Task: estimate the LDA (VWN) result for BiI6InNa2 [R3] (remark: doubtful).
Answer: mean electron effective mass 0.60 electron masses

Task: estimate the LAK result for BaBiCdNa [F-43m] (remark: doubtful).
Answer: mean electron effective mass 0.84 electron masses

Task: estimate the r2SCAN result for Cd2Se3TeZn2 [C2].
Answer: mean electron effective mass 0.10 electron masses

Q: What does r2SCAN+D3(BJ) give for GeCl3 [R-3]?
A: The mean electron effective mass is 1.60 electron masses.